Computed values

Pa2O2Se in P-3m1 was studied in r²SCAN, where its calculated band gap equals 0.00 eV.
C17H11NO in P-1 was studied in r2SCAN+rVV10, where its calculated band gap equals 2.27 eV.
trigonal Al2 Mg2 S3 Te2 in P-3m1 was studied in HSE06, where its calculated band gap equals 2.97 eV.
monoclinic Cu1 K1 P2 Se5 in P2<sub>1</sub>/c was studied in r2SCAN+rVV10, where its calculated band gap equals 1.50 eV.
Within HSE06, tetragonal Ge1 O4 Po1 in I4<sub>1</sub>/amd is found to have a calculated band gap of 4.40 eV.
Within r²SCAN, Ti2Co2Ga in P4/mbm is found to have a calculated band gap of 0.00 eV.
tetragonal Au6 Cu1 Mg1 in P4/mmm was studied in r²SCAN, where its calculated band gap equals 0.00 eV.
rhombohedral Ag1 Cs2 O12 Pu3 in R-3m was studied in HSE06, where its calculated band gap equals 1.97 eV.
Within HSE06, HfCr2Ga4 in I4/mmm is found to have a calculated band gap of 0.00 eV.
monoclinic Br9 Cs3 Rb1 V2 in C2/m was studied in r2SCAN+U+rVV10, where its calculated band gap equals 0.14 eV.
orthorhombic Mo1 Na1 O8 P2 in P2<sub>1</sub>2<sub>1</sub>2<sub>1</sub> was studied in HSE06, where its calculated band gap equals 3.33 eV.
Within HSE06, orthorhombic Fr1 O8 in Immm is found to have a calculated band gap of 1.04 eV.
hexagonal Nb4 S8 Sb1 in P6<sub>3</sub>/mmc was studied in r²SCAN, where its calculated band gap equals 0.00 eV.
monoclinic O6 Pb2 Pu1 Sr1 in C2/m was studied in HSE06, where its calculated band gap equals 2.66 eV.
Within HSE06, monoclinic Br6 Cs1 W1 in C2/c is found to have a calculated band gap of 1.13 eV.
monoclinic Ag1 Au1 Ba1 F6 in C2 was studied in HSE06, where its calculated band gap equals 1.85 eV.
Within HSE06, Ba3MgPtO6 in R-3c is found to have a calculated band gap of 4.39 eV.
monoclinic Hf1 P4 Y2 Zr1 in P2/m was studied in r²SCAN, where its calculated band gap equals 0.00 eV.
hexagonal As3 Ga3 Sc10 in P-62m was studied in r²SCAN, where its calculated band gap equals 0.00 eV.
Within r²SCAN, monoclinic Au4 Ca2 Mg3 in P2<sub>1</sub>/c is found to have a calculated band gap of 0.00 eV.
Within HSE06, monoclinic In1 La2 O6 Tm1 in P2<sub>1</sub>/c (remark: 4f levels left out) is found to have a calculated band gap of 5.65 eV.
Within HSE06, orthorhombic La3 N1 O1 Te2 in Pnma is found to have a calculated band gap of 2.01 eV.
Within HSE06, cubic Cu3 La3 Sb4 in I-43d is found to have a calculated band gap of 0.53 eV.
monoclinic Ag2 Ca1 F8 In1 in P2/m was studied in HSE06, where its calculated band gap equals 0.34 eV.
hexagonal Ba3 Fe2 O9 W1 in P6<sub>3</sub>mc was studied in HSE06, where its calculated band gap equals 3.58 eV.
Within HSE06, rhombohedral B6 Sb1 in R-3m is found to have a calculated band gap of 2.92 eV.
Rb2PbZnF6 in Fm-3m was studied in r²SCAN, where its calculated band gap equals 4.47 eV.
Within HSE06, monoclinic C<sub>6</sub>H<sub>14</sub>F<sub>4</sub>HfN<sub>2</sub>O<sub>2</sub> in C2/c is found to have a calculated band gap of 6.17 eV.
Within GW (G0W0@r2SCAN), tetragonal Ga2 O6 Sr3 in I4/mmm is found to have a calculated band gap of 3.41 eV.
Within HSE06, C8H2Mn2O6 in R-3 is found to have a calculated band gap of 2.85 eV.
monoclinic Cl6 Li1 Re1 in C2/m was studied in HSE06, where its calculated band gap equals 1.01 eV.
Cs2RbEuF6 in P21/c was studied in r²SCAN, where its calculated band gap equals 0.99 eV.